Calculated properties

Compound, Space group, Method, Result
LiBaMnH6, P-6m2, r²SCAN, volume magnetization μ_0M 0.35 T; spin polarization ratio at the Fermi level -13 %
RhSnRuO6, P4_2nm, r²SCAN, volume magnetization μ_0M 0.12 T; spin polarization ratio at the Fermi level 56 %
Ti6InSb, Pm-3, r²SCAN, volume magnetization μ_0M 0.56 T; spin polarization ratio at the Fermi level -4 %
Mg2HfFe9, R-3m, r²SCAN, volume magnetization μ_0M 1.48 T; spin polarization ratio at the Fermi level -48 %
Tl3UI7, P1, r2SCAN+U, volume magnetization μ_0M 0.044 T
Sr3CaIr8, R3m, r²SCAN, volume magnetization μ_0M 0.096 T; spin polarization ratio at the Fermi level 5 %
BiZrIrO6, P-31c, r²SCAN, volume magnetization μ_0M 0.19 T; spin polarization ratio at the Fermi level -100 %
Hf3FeRh2GaAl2, Imm2, r²SCAN, volume magnetization μ_0M 0.16 T; spin polarization ratio at the Fermi level -59 %